DFT results

## tetragonal ordered Mg₀.₅Zn₀.₅BeS₂ (P4̄2m), under biaxial strain of +2% in the (001) plane, other dimensions fixed
HSE results
remark: without LO-TO splitting
top zone-centre optical mode: 541 cm-1

## tetragonal TiGaAl intermetallic (P4/nmm)
MACE-MPA-0 (machine-learned potential) results
Hill shear modulus: 50.18 GPa
E_VRH: 128.1 GPa
C11: 154.6 GPa
C12: 100.6 GPa
C13: 38.44 GPa
C33: 195.9 GPa

## Ba2GeS4 (Ama2), on the lattice of Ba2SiS4
GGA-PBEsol results
remark: without LO-TO splitting
top zone-centre optical mode: 380 cm-1

## tetragonal Y₂CuZnAs₂O₂ (P4̄m2), under biaxial strain of +2.4% in the (110) plane, other dimensions fixed
vdW-DF3-opt2 results
density of states within about 0.2 eV of the Fermi energy: 0.187 states/eV per atom

## cubic TiAuIn intermetallic (F4̄3m)
LDA results
compression modulus: 131 GPa

## trigonal VSi₅C₆ (P3m1)
PET-OMat-S (machine-learned potential) results
lowest q = 0 optical phonon frequency ν_opt (minus sign if imaginary): 100.4 cm-1

## monoclinic ordered Ba₀.₃₇₅Sr₀.₆₂₅Pb₂ (Pm)
PET-MAD-S 1.6 (machine-learned potential) results
atomic volume: 35.4 Å^3/atom

## MoTlOCl4 (C2), -0.75% biaxial strain in the (100) plane
r²SCAN results
net magnetization: 0.14 Bohr magnetons per atom

## trigonal B₃N₂Sb (P3m1)
rev-vdW-DF2 results
density of states within about 0.2 eV of the Fermi energy: 0.164 states/eV per atom

## cubic InSnSb (indium tin antimonide) (F4̄3m)
LDA results
lowest q = 0 optical phonon frequency ν_opt (minus sign if imaginary): 72.13 cm-1

## tetragonal ordered CdGe₀.₅Si₀.₅As₂ (I4̄), pressure: 1.5 GPa
HSE results
computed electronic band gap: 1.07 eV

## orthorhombic ZnSb₂ (zinc antimonide) (Pna2₁)
PET-OMat-S (machine-learned potential) results
formation energy from the elements: -0.01 eV atom⁻¹